PBEsol at r2SCAN's lattice predicts that a complex of an O vacancy and H at an interstitial site in A-lanthanum(III) oxide (charge +1, at a 6-fold site of O, D3d symmetry, local vibrational mode: the 2nd highest of 2, 2-fold degenerate) (remark: the H fills the vacancy) has a harmonic wavenumber (70-site cell, one k-point) of 676 cm-1. HSE06 gives a substitutional Sc impurity at the Cd site in wurtzite cadmium(II) sulfide (remark: this method missed its lab check) a highest stable charge of 1 e and a lowest stable charge of 0.00 e. r2SCAN+rVV10 gives the band of the O-H stretch of hydrogen-bonded OH bonded to two Hf (4 modes per cell) on hydroxylated m-HfO2(001) with 7.6 bridging OH/nm² (cell area 1.1 nm²) (remark: such values missed their lab check in r2SCAN+rVV10) a harmonic wavenumber (intensity-weighted mean) of 3440 cm-1 and a harmonic wavenumber with D in place of H of 2504 cm-1. PBEsol predicts that the band of the scissor of SiH2 bonded to I and O (one mode per cell) at the reacting site before the step O-SiH2I* + H2O → O-SiH2(OH)* + HI (earlier: SiH2I2 binds at O-H and loses I as HI) on α-cristobalite SiO2(101) with a single-silanol density of 4.9 nm⁻² (cell area 1.6 nm²) (remark: not checked against measurements) has an infrared intensity (per cell, field normal to the surface) of 2.7 km/mol. HSE06 predicts that Al on Si's site next to Hf on Si's site in β-Si3N4 (space group P63/m) (charge 0, spin 1/2, about Cs symmetry, nucleus: Al with 4 N at 1.79 to 1.86 Å, part of the defect, 1.86 Å from the atom with the most spin) (remark: the isotropic part lacks core polarization) has an isotropic ²⁷Al hyperfine coupling a of -20.3 MHz and an axial ²⁷Al hyperfine coupling b (A∥ = a + 2b) of 0.62 MHz. LAK on r2SCAN geometries predicts that an O atom (bonded to 2 In and 2 Zn; to 3 In and 2 Zn without the defect; 3.25 Å from the defect) at interstitial H (charge +1; as a hydroxyl; nearest metals Ga at 2.3 Å, In at 2.5 Å, Ga at 2.8 Å, In at 2.9 Å and Zn at 3.0 Å) in amorphous In-Ga-Zn oxide (In:Ga:Zn = 5:1:3) (remark: such values missed their lab check; a learned potential made the glass; includes a lasting rearrangement of the glass; the sign means little, as η is near 1) has a quadrupole coupling C_Q of ¹⁷O of -1.73 MHz. r2SCAN gives Ga substituting for As near the interface of Al2O3 with As-terminated GaAs(001) (9.4 Å into the GaAs from interface 2, the lower As-terminated (001) face of GaAs against Al2O3, at a site bonded to 4 Ga) (remark: one site in one model; shallow levels aren't counted) a stable charge with the Fermi level at the VBM of GaAs of 0.00 e and a stable charge with the Fermi level at the CBM of GaAs of -2 e. HSE06 predicts that a complex of a substitutional C impurity at the O site and a substitutional Sc impurity at the Hf site in HfZrO4 (hafnium zirconate) (space group Pc) (polar orthorhombic phase, Hf and Zr in alternate (001) planes, charge +2, spin 1/2, on the O site with 1 Hf and 2 Zr at a mean 2.11 Å, about C1 symmetry, nucleus: O with 1 C at 1.41 Å, 2 Zr at 2.19 to 2.35 Å and 1 Hf at 2.25 Å, 1.41 Å from the atom with the most spin) has a net p spin on the atom (in its PAW sphere) of 0.038 electrons. r2SCAN ΔSCF on r2SCAN+rVV10 geometries predicts that an N atom (bonded to 2 C and Hf; one of 2 alike) of intact adsorbed Hf(NMe2)4 on clean Pt(111) (adsorbed at an areal density of 0.94/nm²) (remark: not checked against measurements) has a core-level N 1s binding-energy shift (relative to N bonded to 2 C and Hf in gaseous Hf(NMe2)4, after adding the adsorbate-free surface's work function) of 0.19 eV, an initial-state part of the N 1s shift (relative to N bonded to 2 C and Hf in gaseous Hf(NMe2)4, after adding the adsorbate-free surface's work function) of 1.92 eV and a final-state (screening) part of the N 1s shift (relative to N bonded to 2 C and Hf in gaseous Hf(NMe2)4, after adding the adsorbate-free surface's work function) of -1.73 eV. r2SCAN+rVV10 predicts that a surface O atom (bonded to 2 Zr, and to Si of the adsorbate; level with the adsorbate-free surface's top heavy atom) beside intact adsorbed Si2H6 on clean monoclinic ZrO2(-111) surface (adsorbed at an areal density of 0.75/nm²) (remark: at best metastable, as a reacted form is lower) has a shortest bond length O-Zr of 2.08 Å, a longest bond length O-Zr of 2.21 Å and a bond length O-Si (to the adsorbate) of 1.72 Å. r2SCAN on HSE06 geometries predicts that a complex of a substitutional Ga impurity at the Mg site and a substitutional Li impurity at the Mg site in MgO (magnesia) (space group Fm-3m) (charge +1, spin 1/2, about Cs symmetry, nucleus: O with 5 Mg at 2.14 to 2.22 Å and 1 Li at 2.31 Å, with the most spin) (remark: HSE06, which gave the structure, may spread the hole too far; in a test radical the isotropic part was over 25% off the all-electron value) has an isotropic ¹⁷O hyperfine coupling a of -52.6 MHz and an axial ¹⁷O hyperfine coupling b (A∥ = a + 2b) of -67.8 MHz. r2SCAN with HSE06 band edges gives a substitutional Re impurity at the Sn site in ordered inverse spinel dizinc stannate (space group P4122) (under the most favourable growth conditions for the dopant, Δμ_Re = -0.71 eV and Δμ_Sn = -1.38 eV relative to the elemental phases) (remark: not checked against measurements) a formation energy with Fermi level at valence band top (charge +3) of -4.77 eV, a formation energy with Fermi level at valence band top (charge +2) of -3.68 eV, a formation energy with Fermi level at valence band top (charge +1) of -1.96 eV, a formation energy with Fermi level at valence band top (charge 0) of 0.49 eV and a formation energy with Fermi level in mid gap of -0.41 eV. HSE06 predicts that a complex of a substitutional Si impurity at the Y site and an Y vacancy in cubic yttrium(III) oxide (space group Ia-3) (charge -1, spin 1/2, on the Y site with 6 O at a mean 2.28 Å and the Y site with 6 O at a mean 2.28 Å, about C1 symmetry, nucleus: Y with 6 O at 2.24 to 2.33 Å, 4.96 Å from the atom with the most spin) (remark: this charge is never the stable one; the isotropic part lacks core polarization) has a principal ⁸⁹Y hyperfine value (smallest in size) of -0.64 MHz, a principal ⁸⁹Y hyperfine value (middle in size) of -0.65 MHz and a principal ⁸⁹Y hyperfine value (largest in size) of -1.86 MHz. r2SCAN gives vacancy-assisted Hf migration in Ag (elemental silver) (space group Fm-3m) (Ag-site substitutional–vacancy pair, vacancy also on the Ag site) (remark: this method missed its lab check on differences between solutes) an activation energy of diffusion with equilibrium vacancies of 1.75 eV and an activation energy of diffusion at a fixed vacancy concentration of 0.91 eV. r2SCAN gives diffusion of interstitial Au in CaF2 (calcium difluoride) (space group Fm-3m) (path: the lowest for long-range travel, charge +1) (remark: not checked against measurements) a migration barrier of 0.93 eV, a migration volume (positive if pressure raises the barrier) of 9.0 Å³, a slope of the migration barrier with tensile biaxial strain in the (001) plane (minimum over orientations) of -97 meV/%, a slope of the migration barrier with tensile biaxial strain in the (001) plane (maximum over orientations) of -22 meV/%, a slope of the migration barrier with tensile strain under uniaxial stress along [110] (minimum over orientations) of -87 meV/% and a slope of the migration barrier with tensile strain under uniaxial stress along [110] (maximum over orientations) of 75 meV/%. r2SCAN gives an O atom (bonded to 2 In and 2 Ga at 1.94 to 2.33 Å) in In-Ga-Zn oxide (amorphous, 2:3:1 metal atomic ratio) (pristine structure from quench run 4) (remark: such values missed their lab check; a learned potential made the glass) a quadrupole coupling C_Q of ¹⁷O of 2.27 MHz and a field-gradient asymmetry η of 0.54.